Simulation summary

LiMg6MnO8 (space group P4/mmm), Cl substituting for O (next to 6 Mg), 1 in 16; r²SCAN (remark: doubtful: it includes the strain energy of another functional's geometry); ΔE$_{sub}$ 4.63 eV
MgTa2O6 (space group P42/mnm), Mo substituting for Ta, 1 in 8; PBEsol+U; net spin magnetic moment per cell 1 Bohr magnetons; max. atomic spin moment m$_{s}$ 0.778 Bohr magnetons
alpha-MoCl$_{3}$ (space group C2/m, monoclinic), neutral molybdenum vacancy, 32-site supercell; rVV10; net spin magnetic moment per cell 0.000 Bohr magnetons; max. atomic spin moment m$_{s}$ 1.354 Bohr magnetons
Zr2BC (space group R-3m); GGA-PBE; theoretical band gap 0.00 eV
CsRb$_{3}$IrCuC$_{4}$ (space group P3m1, trigonal); HSE; theoretical band gap 1.32 eV
Li$_{5}$In$_{4}$, thin film exposing the (0001) face, approx. thickness: 9 Å, orientation: {111} (parent cubic basis); GGA-PBEsol; D(E) averaged from about 0.2 eV below to about 0.2 eV above E$_{F}$ 0.274 states/eV per atom
Li8Ag4BiSb3 (space group P-43m); GGA-PBEsol; average volume per atom 17.9 Å³/atom
monoclinic HfO$_{2}$ (space group P2$_{1}$/c, monoclinic), neutral interstitial hafnium, O-rich case, periodic cell with 24 atoms; r²SCAN (remark: doubtful: it includes the strain energy of another functional's geometry); ΔE$_{f}$ 17.47 eV